1. LiCeP4O12 (lithium cerium tetraphosphate) in C2/c: r2SCAN+U (remark: without LO-TO splitting) highest-frequency Γ mode without LO–TO splitting 1310 cm⁻¹
2. BaAuSe3 in P21/m: r2SCAN with spin–orbit coupling (remark: The undoped crystal's own electrons and holes change the coefficient by 10 μV/K or more up to 10²¹ per cm³ at 300 K, up to 10²¹ at 600 K and up to 10²¹ at 900 K, and the second set's often at heavier doping and lower temperature too. Those values, of which some even have their sign reversed, hang on the overlap, and on giving electrons and holes the same relaxation time. r2SCAN can close a real gap. HSE06 gives these bands no gap) undoped electrical conductivity over relaxation time at 300 K 190 ×10¹⁸ per Ω m s, undoped electrical conductivity over relaxation time at 600 K 190 ×10¹⁸ per Ω m s, undoped electrical conductivity over relaxation time at 900 K 190 ×10¹⁸ per Ω m s